Calculated properties

Compound, Symmetry, Method, Atomic volume [Å³ per atom]
Be1 Cd1 Se1 Te1, "Pmm2, #25", HISS, 25.1
As1 Ge1 Ni2 Y1, "Fmm2, #42", MS-B86bl, 15.8
Mo3 Nb1, "Immm, #71", HSE06, 15.9
niobium monotelluride, "P-6m2, #187", LDA, 20.7